Computed values

When an isolated pair of neutral Sc and Tc atoms (lowest electronic state found, relative to the separate atoms) is calculated with scalar-relativistic r2SCAN (remark: not checked against measurements; r2SCAN's free Tc atom has a configuration that isn't the lowest in CCSD(T)), the two-body interaction energy at 1.5 Å separation is 3.741 eV, the two-body interaction energy at 1.6 Å separation is 0.472 eV, the two-body interaction energy at 1.8 Å separation is -2.441 eV and the two-body interaction energy at 2 Å separation is -3.115 eV.
We ran scalar-relativistic MP2 on the isolated neutral Nb–La diatomic system (lowest electronic state found, relative to the separate atoms) (remark: not checked against measurements; far from CCSD(T), as second order isn't enough) and found that its two-body interaction energy at 1.6 Å separation is 14.69 eV and its two-body interaction energy at 1.8 Å separation is 1.999 eV.
When the isolated neutral Ga–Re diatomic system (lowest electronic state found, relative to the separate atoms) is calculated with scalar-relativistic Hartree-Fock (remark: not checked against measurements; lacks spin-orbit coupling, which matters here), the two-body interaction energy at 1.6 Å separation is 14.23 eV, the two-body interaction energy at 1.8 Å separation is 6.174 eV, the two-body interaction energy at 2 Å separation is 2.635 eV and the two-body interaction energy at 2.2 Å separation is 1.192 eV.
When the isolated neutral H–Ca diatomic system (lowest electronic state found, relative to the separate atoms) is calculated with scalar-relativistic CCSD(T) (remark: not checked against measurements), the two-body interaction energy at 1.3 Å separation is 1.650 eV, the two-body interaction energy at 1.4 Å separation is 0.485 eV and the two-body interaction energy at 1.5 Å separation is -0.356 eV.
We ran scalar-relativistic MP2 on the isolated neutral F–Y diatomic system (lowest electronic state found, relative to the separate atoms) (remark: not checked against measurements) and found that its two-body interaction energy at 1.6 Å separation is -5.274 eV.
When the isolated neutral Be–Sn diatomic system (lowest electronic state found, relative to the separate atoms) is calculated with scalar-relativistic LDA (remark: not checked against measurements), the two-body interaction energy at 0.9 Å separation is 63.19 eV, the two-body interaction energy at 1 Å separation is 41.35 eV, the two-body interaction energy at 1.1 Å separation is 27.71 eV, the two-body interaction energy at 1.2 Å separation is 18.79 eV, the two-body interaction energy at 1.3 Å separation is 12.72 eV and the two-body interaction energy at 1.4 Å separation is 8.479 eV.
When the isolated neutral Y–Ag diatomic system (lowest electronic state found, relative to the separate atoms) is calculated with scalar-relativistic PBE0 (remark: not checked against measurements), the two-body interaction energy at 0.7 Å separation is 910.7 eV, the two-body interaction energy at 0.8 Å separation is 545.1 eV, the two-body interaction energy at 0.9 Å separation is 326.8 eV, the two-body interaction energy at 1 Å separation is 200.7 eV, the two-body interaction energy at 1.1 Å separation is 126.5 eV and the two-body interaction energy at 1.2 Å separation is 81.33 eV.
When the isolated neutral B–K diatomic system (lowest electronic state found, relative to the separate atoms) is calculated with scalar-relativistic r2SCAN (remark: not checked against measurements), the two-body interaction energy at 2.2 Å separation is -0.645 eV.
We ran scalar-relativistic PBE0 on the isolated neutral Ni–Tl diatomic system (lowest electronic state found, relative to the separate atoms) (remark: not checked against measurements; lacks spin-orbit coupling, which matters here) and found that its two-body interaction energy at 1.6 Å separation is 11.86 eV, its two-body interaction energy at 1.8 Å separation is 3.909 eV, its two-body interaction energy at 2 Å separation is 0.314 eV and its two-body interaction energy at 2.2 Å separation is -1.269 eV.
When the isolated neutral Ar–Tl diatomic system (lowest electronic state found, relative to the separate atoms) is calculated with scalar-relativistic PBE0 (remark: not checked against measurements), the two-body interaction energy at 0.7 Å separation is 694.1 eV, the two-body interaction energy at 0.8 Å separation is 420.8 eV and the two-body interaction energy at 0.9 Å separation is 264.4 eV.
When the isolated neutral Nb–Ba diatomic system (lowest electronic state found, relative to the separate atoms) is calculated with scalar-relativistic ωB97M-V (remark: not checked against measurements), the two-body interaction energy at 1.4 Å separation is 54.36 eV, the two-body interaction energy at 1.5 Å separation is 35.61 eV, the two-body interaction energy at 1.6 Å separation is 23.10 eV, the two-body interaction energy at 1.8 Å separation is 9.059 eV, the two-body interaction energy at 2 Å separation is 2.810 eV and the two-body interaction energy at 2.2 Å separation is 0.488 eV.
We ran scalar-relativistic PBE0 on the isolated neutral Sr–Nb diatomic system (lowest electronic state found, relative to the separate atoms) (remark: not checked against measurements) and found that its two-body interaction energy at 0.3 Å separation is 9640.3 eV, its two-body interaction energy at 0.35 Å separation is 6448.3 eV, its two-body interaction energy at 0.4 Å separation is 4544.9 eV, its two-body interaction energy at 0.45 Å separation is 3289.9 eV, its two-body interaction energy at 0.5 Å separation is 2347.9 eV and its two-body interaction energy at 0.6 Å separation is 1285.1 eV.
We ran scalar-relativistic LDA on the isolated neutral Ir–Pt diatomic system (lowest electronic state found, relative to the separate atoms) (remark: not checked against measurements) and found that its two-body interaction energy at 1 Å separation is 313.4 eV.
We ran scalar-relativistic r2SCAN on the isolated neutral H–I diatomic system (lowest electronic state found, relative to the separate atoms) (remark: not checked against measurements) and found that its two-body interaction energy at 0.25 Å separation is 699.7 eV, its two-body interaction energy at 0.3 Å separation is 470.4 eV, its two-body interaction energy at 0.35 Å separation is 325.2 eV, its two-body interaction energy at 0.4 Å separation is 231.3 eV, its two-body interaction energy at 0.45 Å separation is 169.3 eV and its two-body interaction energy at 0.5 Å separation is 127.0 eV.
We ran scalar-relativistic LDA on the isolated neutral He–Os diatomic system (lowest electronic state found, relative to the separate atoms) (remark: not checked against measurements; lacks spin-orbit coupling, which matters here) and found that its two-body interaction energy at 1.2 Å separation is 4.964 eV, its two-body interaction energy at 1.3 Å separation is 2.651 eV, its two-body interaction energy at 1.4 Å separation is 1.430 eV, its two-body interaction energy at 1.5 Å separation is 0.862 eV, its two-body interaction energy at 1.6 Å separation is 0.667 eV and its two-body interaction energy at 1.8 Å separation is 0.604 eV.
We ran scalar-relativistic ωB97M-V on the isolated neutral Rb–In diatomic system (lowest electronic state found, relative to the separate atoms) (remark: not checked against measurements) and found that its two-body interaction energy at 0.7 Å separation is 917.6 eV, its two-body interaction energy at 0.8 Å separation is 559.0 eV, its two-body interaction energy at 0.9 Å separation is 343.8 eV, its two-body interaction energy at 1 Å separation is 218.4 eV, its two-body interaction energy at 1.1 Å separation is 143.6 eV and its two-body interaction energy at 1.2 Å separation is 97.11 eV.
When an isolated pair of neutral Kr and Pb atoms (lowest electronic state found, relative to the separate atoms) is calculated with scalar-relativistic r2SCAN (remark: not checked against measurements; lacks spin-orbit coupling, which matters here), the two-body interaction energy at 3 Å separation is -0.026 eV and the two-body interaction energy at 3.25 Å separation is -0.086 eV.
We ran scalar-relativistic ωB97M-V on an isolated pair of neutral Ni and Cs atoms (lowest electronic state found, relative to the separate atoms) (remark: not checked against measurements) and found that its two-body interaction energy at 2.2 Å separation is 0.030 eV.
When the isolated neutral Mn–Hg diatomic system (lowest electronic state found, relative to the separate atoms) is calculated with scalar-relativistic MP2 (remark: not checked against measurements), the two-body interaction energy at 2 Å separation is 3.805 eV, the two-body interaction energy at 2.2 Å separation is 1.727 eV, the two-body interaction energy at 2.4 Å separation is 0.746 eV, the two-body interaction energy at 2.6 Å separation is 0.297 eV and the two-body interaction energy at 2.8 Å separation is 0.208 eV.
When the isolated neutral Sb–Re diatomic system (lowest electronic state found, relative to the separate atoms) is calculated with scalar-relativistic Hartree-Fock (remark: not checked against measurements; lacks spin-orbit coupling, which matters here), the two-body interaction energy at 1.1 Å separation is 200.2 eV, the two-body interaction energy at 1.2 Å separation is 133.3 eV, the two-body interaction energy at 1.3 Å separation is 90.01 eV, the two-body interaction energy at 1.4 Å separation is 61.76 eV, the two-body interaction energy at 1.5 Å separation is 41.71 eV and the two-body interaction energy at 1.6 Å separation is 28.24 eV.
We ran scalar-relativistic MP2 on the isolated neutral Mo–Ta diatomic system (lowest electronic state found, relative to the separate atoms) (remark: not checked against measurements; lacks spin-orbit coupling, which matters here; far from CCSD(T), as second order isn't enough) and found that its two-body interaction energy at 1.8 Å separation is -6.902 eV.
When an isolated pair of neutral Ni and Hf atoms (lowest electronic state found, relative to the separate atoms) is calculated with scalar-relativistic Hartree-Fock (remark: not checked against measurements; lacks spin-orbit coupling, which matters here), the two-body interaction energy at 1.6 Å separation is 10.48 eV, the two-body interaction energy at 1.8 Å separation is 5.933 eV and the two-body interaction energy at 2 Å separation is 3.328 eV.
When an isolated pair of neutral Li and Hg atoms (lowest electronic state found, relative to the separate atoms) is calculated with scalar-relativistic Hartree-Fock (remark: not checked against measurements), the two-body interaction energy at 1.5 Å separation is 6.931 eV, the two-body interaction energy at 1.6 Å separation is 5.121 eV, the two-body interaction energy at 1.8 Å separation is 2.816 eV, the two-body interaction energy at 2 Å separation is 1.533 eV, the two-body interaction energy at 2.2 Å separation is 0.830 eV and the two-body interaction energy at 2.4 Å separation is 0.450 eV.
When the isolated neutral Sn–Hf diatomic system (lowest electronic state found, relative to the separate atoms) is calculated with scalar-relativistic PBE0 (remark: not checked against measurements; lacks spin-orbit coupling, which matters here), the two-body interaction energy at 1.8 Å separation is 8.745 eV, the two-body interaction energy at 2 Å separation is 2.347 eV, the two-body interaction energy at 2.2 Å separation is -0.597 eV and the two-body interaction energy at 2.4 Å separation is -1.720 eV.
We ran scalar-relativistic LDA on the isolated neutral Mg–Cd diatomic system (lowest electronic state found, relative to the separate atoms) (remark: not checked against measurements) and found that its two-body interaction energy at 0.5 Å separation is 1102.3 eV, its two-body interaction energy at 0.6 Å separation is 627.3 eV, its two-body interaction energy at 0.7 Å separation is 382.5 eV, its two-body interaction energy at 0.8 Å separation is 245.3 eV, its two-body interaction energy at 0.9 Å separation is 158.5 eV and its two-body interaction energy at 1 Å separation is 100.9 eV.
When the isolated neutral S–La diatomic system (lowest electronic state found, relative to the separate atoms) is calculated with scalar-relativistic CCSD(T) (remark: not checked against measurements), the two-body interaction energy at 1.5 Å separation is 19.14 eV, the two-body interaction energy at 1.6 Å separation is 10.78 eV, the two-body interaction energy at 1.8 Å separation is 1.059 eV, the two-body interaction energy at 2 Å separation is -3.451 eV and the two-body interaction energy at 2.2 Å separation is -5.262 eV.
When an isolated pair of neutral Kr and Xe atoms (lowest electronic state found, relative to the separate atoms) is calculated with scalar-relativistic MP2 (remark: the same calculation in r2SCAN missed its lab check on noble gases' repulsion below 80 eV), the two-body interaction energy at 3 Å separation is 0.542 eV, the two-body interaction energy at 3.25 Å separation is 0.209 eV, the two-body interaction energy at 3.5 Å separation is 0.064 eV and the two-body interaction energy at 3.75 Å separation is 0.006 eV.
We ran scalar-relativistic PBE0 on the isolated neutral Be–Se diatomic system (lowest electronic state found, relative to the separate atoms) (remark: not checked against measurements) and found that its two-body interaction energy at 1.4 Å separation is 1.785 eV, its two-body interaction energy at 1.5 Å separation is -0.506 eV and its two-body interaction energy at 1.6 Å separation is -1.883 eV.
We ran scalar-relativistic PBE0 on the isolated neutral Mo–Cs diatomic system (lowest electronic state found, relative to the separate atoms) (remark: not checked against measurements) and found that its two-body interaction energy at 2.4 Å separation is 1.171 eV, its two-body interaction energy at 2.6 Å separation is 0.472 eV, its two-body interaction energy at 2.8 Å separation is 0.022 eV and its two-body interaction energy at 3 Å separation is -0.278 eV.
When the isolated neutral He–Ru diatomic system (lowest electronic state found, relative to the separate atoms) is calculated with scalar-relativistic CCSD(T) (remark: not checked against measurements; less sure, as one determinant describes the pair poorly), the two-body interaction energy at 0.2 Å separation is 1766.3 eV.
When the isolated neutral V–Y diatomic system (lowest electronic state found, relative to the separate atoms) is calculated with scalar-relativistic MP2 (remark: not checked against measurements), the two-body interaction energy at 2.2 Å separation is -0.307 eV.
We ran scalar-relativistic LDA on an isolated pair of neutral Cu and Ru atoms (lowest electronic state found, relative to the separate atoms) (remark: not checked against measurements) and found that its two-body interaction energy at 2.2 Å separation is -2.858 eV.